compound  space group  theory  result
CsTlMgBr6  P312  r2SCAN+rVV10  electric field gradient Vzz at Mg -0.068 ×10²¹ V/m²; EFG asymmetry parameter η at the Mg site 0.00; unsigned quadrupole coupling constant (QCC) of Mg 0.325 MHz; highest NQR transition frequency for Mg 0.097 MHz; electric field gradient Vzz at Br 24.2 ×10²¹ V/m²; EFG asymmetry parameter η at the Br site 0.74
Ti₂Y  #63  r2SCAN  N(EF) 0.74 per eV per atom
RhRuZr₆  #139  r2SCAN  C11 186 GPa; C12 110 GPa; C13 88.3 GPa; C33 161 GPa; C44 60.2 GPa; C66 49.0 GPa
Ag₂Na₂PuTe₄  #12  r2SCAN+rVV10  Ag 4d orbital occupancy per atom 9.9; EF-referenced center of mass of the occupied Ag 4d partial DOS -4.23 eV; Pu 6d orbital occupancy per atom 2.5; Pu 5f orbital occupancy per atom 5.3; EF-referenced center of mass of the occupied Pu 5f partial DOS -1.14 eV; Te 5s orbital occupancy per atom 1.7
Sr3InGaSn2  Imm2  r2SCAN  bulk modulus B0 38 GPa
CoMnN₂  #122  r2SCAN  cobalt site moment 2.06 μ_B; manganese site moment -2.22 μ_B; nitrogen site moment 0.18 μ_B
CsK3ZnSb2  P63/mmc  r2SCAN+rVV10  pressure coefficient of the band gap dE_g/dP 103 meV/GPa; theoretical ∂Eg/∂(ln V) -1.53 eV; theoretical direct-gap volume deformation potential aV -2.49 eV; bulk modulus 14.9 GPa
Y3NiSi3  C2/m  r2SCAN  ⟨V_Bader⟩(Y) 16.1 Å^3; ⟨V_Bader⟩(Ni) 16.6 Å^3; ⟨V_Bader⟩(Si) 24.4 Å^3
Ba₂O₆PdRh  #12  r2SCAN  formation energy -1.71 eV atom⁻¹
Ca₂MoO₅  #5  r2SCAN  theoretical direct-gap volume deformation potential aV -1.61 eV; bulk modulus 77.5 GPa
Pd₆SiY₂  #166  r2SCAN  ⟨V_Bader⟩(Y) 14.5 Å^3; ⟨V_Bader⟩(Pd) 19.6 Å^3; ⟨V_Bader⟩(Si) 10.6 Å^3
Rb2Cr3As3  Amm2  r2SCAN  As 4p orbital occupancy per atom 4.0; EF-referenced center of mass of the occupied As 4p partial DOS -2.58 eV
Ba₂Mg₃Sn₄Zn  #115  r2SCAN  electric field gradient Vzz at Ba 3.48 ×10²¹ V/m²; EFG asymmetry parameter η at the Ba site 0.28; unsigned quadrupole coupling constant (QCC) of Ba 19.9 MHz; highest NQR transition frequency for Ba 10.1 MHz; electric field gradient Vzz at Zn -0.75 ×10²¹ V/m²; EFG asymmetry parameter η at the Zn site 0.00
MnNb₂Ru  #225  r2SCAN  Nb 4d orbital occupancy per atom 4.2; EF-referenced center of mass of the occupied Nb 4d partial DOS -2.98 eV; Mn 3d orbital occupancy per atom 5.9; EF-referenced center of mass of the occupied Mn 3d partial DOS -1.88 eV; Ru 4d orbital occupancy per atom 7.2; EF-referenced center of mass of the occupied Ru 4d partial DOS -3.55 eV
PdCu2Au  I4/mmm  r2SCAN  interband ε2 at 3 eV 9.2; interband ε2 at 5 eV 5.6
Co₂Mg₂P  #127  r2SCAN  formation energy -0.20 eV atom⁻¹